Compound, Space group, Method, Elastic constant C44 [GPa], Poisson's ratio (Hill average), Longitudinal speed of sound in a polycrystal [km/s], Transverse speed of sound in a polycrystal [km/s], Elastic Debye temperature [K]
Cr₂ZnB, P6₃/mmc, PET-OMat-S (machine-learned potential), 103.5, 0.259, 6.430, 3.666, 538.4
YMg2SbO6, R3, SevenNet-0 (machine-learned potential), 76.24, 0.285, 6.978, 3.829, 553.0
WNb2AlC2, P3m1, PET-OMat-S (machine-learned potential), 134.5, 0.266, 6.353, 3.585, 500.9
Lu₄S, R3̄m, MACE-MPA-0 (machine-learned potential), 17.76, 0.325, 3.053, 1.554, 174.5
ordered Mg₀.₇₅Zn₀.₂₅Se, I4̄2m, SevenNet-0 (machine-learned potential), 26.52, 0.332, 4.512, 2.262, 254.6
NaMg2AlS4, I-42m, PET-MAD-S 1.6 (machine-learned potential), 30.25, 0.340, 6.068, 2.986, 352.1
MgCu₅, P6/mmm, SevenNet-0 (machine-learned potential), 32.46, 0.353, 4.874, 2.325, 322.8
CdHgZn₅Te₇, R3m, MACE-MPA-0+D3(BJ) (machine-learned potential), 14.01, 0.345, 3.435, 1.671, 179.1